DFT results

At the GGA-PBEsol level, BaAuSi in P6_3/mmc shows a resistivity times mean free path, ρλ (in the basal plane) of 10.98 10⁻¹⁶ Ω m², a resistivity times mean free path, ρλ (along c) of 49.35 10⁻¹⁶ Ω m², a Poisson's ratio (Hill average) of 0.327, a longitudinal speed of sound in a polycrystal of 3.535 km/s, a transverse speed of sound in a polycrystal of 1.793 km/s and an elastic Debye temperature of 201.3 K.